DFT results

With HSE, we obtain for an interstitial nitrogen atom complexed with an interstitial nitrogen atom (N_i–N_i) in baddeleyite-type HfO2 (remark: the host may rearrange around N_i–N_i(-4); N_i–N_i(-4) may not be converged; N_i(-3) can rearrange into a lower defect; the host may rearrange around N_i(-3); N_i can rearrange into a lower defect) a pair binding energy for (N_i–N_i)[-4] formed from N_i[-3] + N_i[-1] (energy cost of separating the pair) of 1.10 eV.